Calculated properties

1. CsFe₂Sb₂O₇ [#1]: r2SCAN+U atomic volume 17.5 Å³/atom
2. Li₂TiSiO₅ [#2]: DFT-r2SCAN E_f -2.89 eV atom⁻¹
3. RbCo₃H₆ [#12]: DFT-r2SCAN (remark: the magnetic order is undecided) largest atomic magnetic moment 1.22 Bohr magnetons, μ0M 0.42 T, absolute value of the spin polarization at EF 100 %, energy of the lowest non-ferromagnetic order relative to the ferromagnetic state 1 meV per magnetic atom
4. Ti₅Ni₃ [#140]: DFT-r2SCAN E_f -0.26 eV atom⁻¹
5. LiMnZnSb₂ [#24]: DFT-r2SCAN E_f -0.23 eV atom⁻¹
6. ZnMoN₂ [#186]: DFT-r2SCAN E_f -0.43 eV atom⁻¹
7. Co3Hf2F15 [P2/m]: r2SCAN+U crystallographic density Dx 4.11 g/cm^3, decomposition energy (negative if stable) 82 meV atom⁻¹
8. UFeGa₅ [#123]: DFT-r2SCAN atomic volume 17.6 Å³/atom